Compound	Case	Theory	Remark	Result
TiN (100), bare	tricarbonyl(cycloheptatriene)molybdenum adsorbed on a full inhibitor layer of trimethoxy(propyl)silane (bound by Si(nPr)(OMe)3 → SiC5H13O2* + CH3O*; 1.7 per nm²), less one molecule per cell,, surface cell area 1.78 nm²	transition-state theory on optB88-vdW//r²SCAN+rVV10	not checked against measurements; with estimated vibrations	Ea(molecular desorption, 250 °C) in the Arrhenius rate law 1.83 eV; lg(k_des/s⁻¹), molecular desorption, T = 150 °C -1.6; lg(k_des/s⁻¹), molecular desorption, T = 250 °C 2.6; lg(k_des/s⁻¹), molecular desorption, T = 350 °C 5.4
Cu(111) (clean surface)	reaction [C6H5N]H* + Al(iBu)3 → [C6H5N]Al(iBu)2* + isobutane (Al(iBu)3 = triisobutylaluminium) at a full inhibitor layer of aniline (bound by aniline → C6H6N* + ½ H2; 5.4 per nm²), surface cell area 1.48 nm²	r²SCAN+rVV10	not checked against measurements; a lower path may exist; from a constrained structure, not a true saddle	apparent activation energy relative to the separated reactants 5.44 eV; Ea from the adsorbed state 6.12 eV
a-HfO2 with a surface OH coverage of 6.7 per nm²	butylsilane adsorbed, surface cell area 1.19 nm²	HSE06-D3(BJ)//r²SCAN+rVV10	not checked against measurements; one patch of a glass that a learned potential made	adsorption energy for molecular (undissociated) adsorption, negative if favorable -1.05 eV
(2×1)-reconstructed Si(100) with each dimer capped by one OH and one H (OH groups all on the same side of the row)	HfCl4 adsorbed on a full inhibitor layer of (dimethylamino)trimethylsilane (bound by SiMe3(NMe2) + H* → SiC3H9* + C2H7N; 3.4 per nm²), surface cell area 1.18 nm²	transition-state theory on HSE06-D3(BJ)//r²SCAN+rVV10	not checked against measurements; with estimated vibrations	lg(k_des/s⁻¹), molecular desorption, T = 150 °C 12.9
(101) face of α-cristobalite (SiO2) bearing 4.9 chlorine atoms per square nanometer	RuO4 adsorbed, at a gas pressure of 10 Pa, in a 1.63 nm² simulation cell	transition-state theory on HSE06-D3(BJ)//r²SCAN+rVV10	not checked against measurements	log10 of the fractional coverage of physisorbed or chemisorbed intact molecules in equilibrium with the gas at 250 °C, not counting reactions -7.8
Mo(110) (clean surface)	reaction MoO2Cl2 → MoO2Cl2* (between the inhibitors) at a full inhibitor layer of hexanethiol (bound by HexSH → C6H13S* + ½ H2; 5.9 per nm²), at a gas pressure of 10 Pa, in a 1.54 nm² simulation cell	transition-state theory on optB88-vdW//r²SCAN+rVV10	not checked against measurements; from a constrained structure, not a true saddle; other bonds change too; the inhibitors move aside, over an unknown barrier; the top may be a constrained point on the way into the layer; with estimated vibrations	log10 of the rate constant of the reverse reaction in s⁻¹ at 400 °C -14.4
bare W(110)	reaction MoCl5 → MoCl4* + Cl* at a full inhibitor layer of benzoic acid (bound by PhCOOH → C7H5O2* + ½ H2; 2.0 per nm²), less one molecule per cell,, 1.48 nm² cell	rev-vdW-DF2//r²SCAN+rVV10	not checked against measurements; from a constrained structure, not a true saddle	apparent activation energy relative to the separated reactants -6.42 eV; ΔETS, inhibited minus uninhibited surface, each at its best site -0.28 eV
wurtzite CoO(0001) with 5.7 bridging OH per nm² (a model of cobalt's native oxide)	reaction Ru(tmm)(CO)3 → C7H5O3Ru* + H* (by C-H scission, and then H2O leaves to the gas; Ru(tmm)(CO)3 = tricarbonyl(trimethylenemethane)ruthenium) at a full inhibitor layer of butylphosphonic acid (bound by BuPO3H2 → PC4H10O3* + H*; 2.8 per nm²), less one molecule per cell,, 1.40 nm² cell, gas at 10 Pa	transition-state theory on r²SCAN+rVV10	not checked against measurements; from a constrained structure, not a true saddle; the highest top is that of the by-product's leaving; the true top may be higher; with estimated vibrations	log10 of the forward prefactor in s⁻¹ at 250 °C, with the adsorbed state as the initial state 12.5; lg(k/s⁻¹) for the reaction starting from the adsorbed state, 250 °C -3.6
Ru(0001), with a full layer of H in fcc hollows	reaction Ru(tmm)(CO)3 → Ru(CO)3* + tmm* (Ru(tmm)(CO)3 = tricarbonyl(trimethylenemethane)ruthenium), 1.01 nm² cell	rev-vdW-DF2//r²SCAN+rVV10	not checked against measurements	reaction energy with the products still adsorbed, referenced to the separated reactants 0.62 eV
amorphous MoO3 with 4.1 OH per nm² (a model of molybdenum's native oxide), carrying the product of O-H* + MoCl5 → O-MoCl4* + HCl (with that O pulled off the surface)	reaction MoOCl4* + H2 → MoHOCl3* + HCl, 1.46 nm² cell, gas at 10 Pa	transition-state theory on rev-vdW-DF2//r²SCAN+rVV10	not checked against measurements; an approximate top, which may be no true saddle; one patch of a glass that a learned potential made; the precursor's own reaction is doubtful; with estimated vibrations	base-10 logarithm of the per-site net rate in s⁻¹ at 150 °C, assuming no competing reactions -12.8; base-10 logarithm of the per-site net rate in s⁻¹ at 250 °C, assuming no competing reactions -9.6; base-10 logarithm of the per-site net rate in s⁻¹ at 350 °C, assuming no competing reactions -7.4; base-10 logarithm of the per-site net rate in s⁻¹ at 450 °C, assuming no competing reactions -5.8